DFT results

Crystal, Space group, System, Method, Surface energy [J/m2]
tetragonal Ti5CuSb2, I4/mcm, "(100) face, outermost layer Ti, subsurface Sb", r2SCAN meta-GGA, 1.4